Task: estimate the DFT-PBEsol result for the neutral Vac_{Ge} defect in a sheet of GeH (36-atom cell).
Answer: separation of the outermost nuclei along the surface normal 4.415 Å, average nearest-neighbor outward relaxation at the defect site -2.535 Å and maximum change in position of a host atom 2.750 Å